Simulation summary

DFT-PBE run on ordered Mg0.5Zn0.5Te (space group No. 156), (0001) plane strained biaxially by +1% finished: energy relative to the unstrained cell = 1.352 meV/atom, mean in-plane stress, positive in tension = 0.700 GPa
DFT-PBEsol run on orthorhombic NiGe (space group Pnma), -2.4% biaxial strain in the (100) plane, other dimensions held (remark: doubtful) finished: energy relative to the unstrained cell = 17.86 meV/atom
GFN1-xTB (tight binding) run on Ga5InN6 (space group No. 8), (001) plane strained biaxially by +0.5% finished: energy relative to the unstrained cell = 0.349 meV/atom, mean in-plane stress, positive in tension = 0.803 GPa
PET-OMat-S (machine-learned potential) run on ordered Sn0.5Ge0.5 (space group No. 8), (001) plane strained biaxially by +1%, remaining dimensions unchanged finished: energy relative to the unstrained cell = 1.624 meV/atom, mean in-plane stress, positive in tension = 1.054 GPa
DFT-PBE run on SSeW, atomically thin sheet, under an in-plane biaxial strain of -1.5% (remark: doubtful: it includes the strain energy of another functional's geometry) finished: energy relative to the unstrained cell = 20.23 meV/atom
rev-vdW-DF2 run on Cl2O2W (space group No. 26), -2% strain applied along the [100] axis finished: energy relative to the unstrained cell = 1.249 meV/atom, uniaxial stress, positive in tension = -0.643 GPa
MACE-MPA-0 (machine-learned potential) run on CoMn2O3 (space group No. 71), (001) plane strained biaxially by -2.4%, remaining dimensions unchanged finished: energy relative to the unstrained cell = 15.02 meV/atom, mean in-plane stress, positive in tension = -9.234 GPa
PET-OMat-S (machine-learned potential) run on O2V(B) (space group No. 12), [010]–[001] shear strain: +1.8% finished: energy relative to the unstrained cell = 0.319 meV/atom, shear stress = 0.773 GPa
MACE-MPA-0 (machine-learned potential) run on C2HfTa (space group No. 166), (0001) plane strained biaxially by -1% finished: energy relative to the unstrained cell = 5.035 meV/atom, mean in-plane stress, positive in tension = -6.940 GPa
PET-OMat-S (machine-learned potential) run on AlLuO6Sc2 (space group No. 187), +3% strain applied along the [0001] axis finished: energy relative to the unstrained cell = 6.647 meV/atom, uniaxial stress, positive in tension = 5.822 GPa
DFT-PBEsol run on ordered Cd0.25Zn0.75O (space group No. 160), (0001) plane strained biaxially by +1.5%, remaining dimensions unchanged finished: energy relative to the unstrained cell = 4.653 meV/atom, mean in-plane stress, positive in tension = 3.963 GPa
DFT-PBEsol run on α-Ga2O3 (space group No. 167), (0001) plane strained biaxially by +2.4% finished: energy relative to the unstrained cell = 15.45 meV/atom, mean in-plane stress, positive in tension = 10.31 GPa
TPSS run on AlBN2 (space group No. 160), (0001) plane strained biaxially by -2% finished: energy relative to the unstrained cell = 12.71 meV/atom, mean in-plane stress, positive in tension = -12.43 GPa
PBE+D3 run on zinc-blende CdS, +2% strain applied along the [001] axis finished: energy relative to the unstrained cell = 0.846 meV/atom, uniaxial stress, positive in tension = 0.548 GPa
DFT-PBEsol run on BaO6PbSn2 (space group No. 123), -0.8% strain applied along the [110] axis finished: energy relative to the unstrained cell = 0.683 meV/atom, uniaxial stress, positive in tension = -1.866 GPa
DFT-PBE run on ordered CdS0.2Se0.4Te0.4 (space group No. 160), -1% strain applied along the [0001] axis finished: energy relative to the unstrained cell = 0.612 meV/atom, uniaxial stress, positive in tension = -0.530 GPa
DFT-PBE run on AlN, [0001]–[1-100] shear strain: +2.4% finished: energy relative to the unstrained cell = 2.142 meV/atom, shear stress = 2.689 GPa
GFN1-xTB (tight binding) run on Ge5C3 (space group P-43m), -1% uniaxial strain along [001] finished: energy relative to the unstrained cell = 0.651 meV/atom, uniaxial stress, positive in tension = -1.373 GPa
GFN1-xTB (tight binding) run on ordered CoGe0.25Si0.75 (space group No. 146), +1% strain applied along the [11-20] axis finished: energy relative to the unstrained cell = 0.699 meV/atom, uniaxial stress, positive in tension = 1.898 GPa
PET-OMat-S (machine-learned potential) run on HfO6Si2 (space group No. 21), [100]–[010] shear strain: +5.4% finished: energy relative to the unstrained cell = 3.635 meV/atom, shear stress = 1.345 GPa
PBEsol+D3(BJ) run on Li8S3O (space group Pm-3m), +2.25% biaxial strain in the (001) plane, other dimensions held finished: energy relative to the unstrained cell = 5.197 meV/atom, mean in-plane stress, positive in tension = 2.742 GPa
SevenNet-0 (machine-learned potential) run on O4SiTi (space group No. 65), (001) plane strained biaxially by +0.8% finished: energy relative to the unstrained cell = 1.400 meV/atom, mean in-plane stress, positive in tension = 2.974 GPa
PET-OMat-S (machine-learned potential) run on ordered ZnS0.5Se0.5 (space group No. 186), (0001) plane strained biaxially by +1% finished: energy relative to the unstrained cell = 1.783 meV/atom, mean in-plane stress, positive in tension = 1.292 GPa
PET-OMat-S (machine-learned potential) run on ordered Sn0.2Si0.8C (space group No. 160), -2.4% strain applied along the [1-100] axis finished: energy relative to the unstrained cell = 7.910 meV/atom, uniaxial stress, positive in tension = -8.942 GPa